Calculated properties

compound & system & theory & remark & result \\
\hline
SiO2(101) surface (α-cristobalite) bearing 4.9 OH/nm² as single silanols & reaction O-SiH3* + N2O → O-SiH2(OH)* + N2 (oxidant's insertion; following O-H* + SiH3(NiPr2) → O-SiH3* + HNiPr2; the grafted Si is bonded to one O of the surface), in-plane supercell area 1.63 nm² & rev-vdW-DF2//r2SCAN+rVV10 & not checked against measurements & activation energy with respect to the adsorbed reactant 1.90 eV; ETS relative to separated reactants 1.65 eV; reverse reaction barrier relative to the adsorbed product state 5.57 eV; Ea,overall incl. desorption (largest energy increase from any state to a later one) 1.90 eV \\
silicon (100)-(2×1) with a single chlorine on each dimer atom & etch step (*Si)2(*SiCl)GeCl + HCl(g) → (*Si)(*SiCl)GeCl2 + *SiH (HCl breaking the Ge-Si back bond; Ge in place of the reacting Si atom), 1.18 nm² slab cell & HSE06-D3(BJ)//r2SCAN+rVV10 & r2SCAN+rVV10 missed its lab check on barriers; a lower path may exist & reaction barrier with respect to the adsorbed reactant 1.77 eV; transition state energy with respect to the separated reactants 1.59 eV; Eb,rev 1.08 eV; overall energy barrier (largest energy rise from any state to any later state) 1.77 eV \\
a-Si3N4 with 4.3 NH2/nm² and 4.3 NH/nm² & reaction N-H* + Ru(dmbd)(CO)3 → N-Ru(CO)3(dmbd·H)* (Ru(dmbd)(CO)3 = tricarbonyl(2,3-dimethylbutadiene)ruthenium), in-plane cell area 1.16 nm² & r2SCAN+rVV10 & this method missed its lab check on barriers; a lower path may exist; its edge-sharing tetrahedra may be unusually reactive; one patch of a glass that a learned potential made; the slab has a lower form & energy barrier with respect to the adsorbed state 1.93 eV; ETS relative to the separated reactants 1.14 eV \\